Calculated properties

With EAM (force field), we obtain for Ta8NiPt3 [P422] a volume of 17 Å³ per atom.

With r2SCAN meta-GGA, we obtain for the (11-20) CaLaPd2As2 surface [P-3m1] (t_film = 4.3 Å) a surface energy of 1.2 J/m².

With HSE06 hybrid DFT, we obtain for the (1 0 0) AgCu surface [P4/nmm] (t_film = 5.7 Å) a computed band gap of 0.0 eV.

With LDA (VWN), we obtain for a copper substitutional on nickel (site 3 of 4) in PdNi7 [R-3m] (14.3% Cu doping) a density of states within about 0.4 eV of the Fermi level of 1.463 states/eV per atom, a spin polarisation near the Fermi level of -54.38 %, a net spin moment of the cell of 3.701 μB and a largest spin moment on one atom of 0.695 μB.

Calculations on a neutral neptunium-site vacancy in NpH3 [P-3m1] (48-site supercell) with PBEsol+D3(BJ)-ATM yield a density of states within about 0.4 eV of the Fermi level of 0.940 states/eV per atom, a spin polarisation near the Fermi level of 5.20 %, a net spin moment of the cell of 2.433 μB and a largest spin moment on one atom of 2.870 μB.

With GW (G₀W₀@r2SCAN), we obtain for the (0 1 0) AuGaS2 surface [Cc] (t_film = 8.4 Å) a computed smallest direct gap of 3.378 eV.

Calculations on the (0 0 1) La2GaN3 surface [C2/c] (t_film = 17.8 Å) with MS-B86bl yield an ionization potential of 3.7 eV.

Calculations on the (0 0 1) Pd2Ni2Zn3 surface [R-3m] (t_film = 12.0 Å) with DFT (PBEsol) yield a work function of 4.7 eV.